compound, system, functional, remark, relative energy E_rel with the polar configuration as reference [meV per 4-atom cell]
"an SnS-type monolayer of SiGeSeTe (Si and Se above, Ge and Te below)", "in a form with no polar shift, on the polar form's lattice", DFT-PBEsol, "not checked against measurements; the gap closes away from the polar form, so it's sensitive to the k-mesh; the gap closes, so it's sensitive to the k-mesh", 126.96
"monolayer Pb2STe in the SnS structure, Pb and S on top, Pb and Te at the bottom", "diagonal polar variant, own equilibrium lattice constants", DFT (LDA), not checked against measurements, 7.21